Computed values

- Sn2SSe [P21/m], sheet, 2 layers: rev-vdW-DF2 average distance from each atom to its closest neighbor 2.690 Å, thickness between the outermost atoms 19.91 Å, average spacing between neighboring layers 11.44 Å
- Ni₃Ga₄ [C2/m], (001) surface, 9.3 Å slab: PBE average distance from each atom to its closest neighbor 2.410 Å, extent of the slab's atomic coordinates along the surface normal 7.543 Å, min. internuclear distance 2.380 Å
- CoPtSi₂, slab model of the (010) surface, film thickness ~12 Å, plane indexed on the ordered lattice, Ni replacing the outermost Pt atoms: PBEsol average distance from each atom to its closest neighbor 2.267 Å, thickness between the outermost atoms 10.10 Å, minimum distance d_min from a substitution site to any atom in the rest of the slab 2.226 Å
- Mo₃InSe₃ [P6₃/m], (0001) surface, 4.5 Å slab: PBEsol average distance from each atom to its closest neighbor 2.566 Å, extent of the slab's atomic coordinates along the surface normal 2.415 Å, min. internuclear distance 2.507 Å
- zinc-blende mercuric selenide [F4̄3m], (110) surface, 8.7 Å slab: r2SCAN average distance from each atom to its closest neighbor 2.600 Å, extent of the slab's atomic coordinates along the surface normal 7.019 Å, min. internuclear distance 2.598 Å
- Ge₂Sb₂Te₅ (GST-225) [Cm], (010) surface, 6.0 Å slab: r2SCAN average distance from each atom to its closest neighbor 2.743 Å, extent of the slab's atomic coordinates along the surface normal 3.486 Å, min. internuclear distance 2.695 Å
- BiTeI (bismuth telluride iodide) [P3m1], ultrathin sheet, 3 layers thick: PBE+D3(BJ) average distance from each atom to its closest neighbor 3.115 Å, thickness between the outermost atoms 17.55 Å, average spacing between neighboring layers 6.865 Å
- MoReS₂Te₂ [Imm2], (110) surface, 15.1 Å slab: PBEsol average distance from each atom to its closest neighbor 2.461 Å, extent of the slab's atomic coordinates along the surface normal 14.26 Å, min. internuclear distance 2.275 Å